Calculations on YAlAs2 in P4/mmm (on the lattice of ScAlAs2) with LDA yield a mean Fermi velocity of 6.842 10⁵ m/s, a shear modulus (Hill average) of 51.90 GPa, a Young's modulus (Hill average) of 137.4 GPa, an elastic constant C11 of 228.9 GPa, an elastic constant C12 of 131.6 GPa and an elastic constant C13 of 44.54 GPa.
Calculations on MoAs2 in I4/mmm with LDA (VWN)+SOC (remark: doubtful) yield a mean Fermi velocity of 5.583 10⁵ m/s.
Calculations on AuSbTeSe in R3m with revPBE (remark: doubtful) yield a mean Fermi velocity of 7.895 10⁵ m/s.
With MS2, we obtain for TaVC2 in P-6m2 (-1% uniaxial strain along [0001]) (remark: doubtful) a mean Fermi velocity of 4.059 10⁵ m/s.
With r2SCAN, we obtain for CdTe in P63/mmc a mean Fermi velocity of 4.313 10⁵ m/s.
Calculations on rock-salt GeC in Fm-3m with PBE yield a mean Fermi velocity of 6.913 10⁵ m/s and an energy relative to the Cm structure of 492.0 meV/atom.
Calculations on Mn2PBr in R3m with rev-vdW-DF2 yield a mean Fermi velocity of 2.029 10⁵ m/s and a largest spin moment on one atom of 3.467 μB.
With WC, we obtain for L11 NiCu in R-3m (+2% biaxial strain in the (0001) plane) a mean Fermi velocity of 3.295 10⁵ m/s and a largest spin moment on one atom of 0.000 μB.
Calculations on LaIn3 in Pm-3m with LDA (remark: doubtful) yield a mean Fermi velocity of 5.951 10⁵ m/s.
With r2SCAN, we obtain for AuGaSe2 in P3m1 (on the lattice of AuScSe2) (remark: doubtful) a mean Fermi velocity of 3.857 10⁵ m/s.
Calculations on InGaNSb in R3m (+2.4% biaxial strain in the (10-10) plane, other dimensions held) with PBE (remark: doubtful) yield a mean Fermi velocity of 4.075 10⁵ m/s and an energy relative to the unstrained cell of 10.20 meV/atom.
With rev-vdW-DF2, we obtain for PtTe2 in P-3m1 (remark: doubtful) a mean Fermi velocity of 5.069 10⁵ m/s.